Calculated properties

Crystal & Symmetry & System & Method & Calculated VBM–CBM gap [eV] & measured \\
\hline
Li2MnSiSe4 & I-42m, #121 & (001) biaxial strain, ε = +2.25% & r²SCAN & 1.97 & - \\
ScPtAgAl & F-43m, #216 & at the lattice parameters of ScPtCuAl & HSE06 & 0.00 & - \\
C6H4N2O & P2_1/c, #14 & P = 2 GPa & B1WC & 3.48 & - \\
MoGa2 & P6_222, #180 & - & r²SCAN & 0.00 & - \\
BaCu2Si & R3m & - & HISS & 0.00 & - \\
Zn2VSe4 & I-4 & +1.2% biaxial strain in the (001) plane & PBEsol & 0.00 & - \\
21R-SiC & - & -3% uniaxial deformation along [1-100] & GFN1-xTB (tight binding) & 1.93 & unstrained SiC (21R, R3m): band gap = 2.86 eV (exciton energy gap, at 4.2 or 6 K) \\
Sr2HfNbO6 & P4/mmm & - & r²SCAN+rVV10 & 0.00 & - \\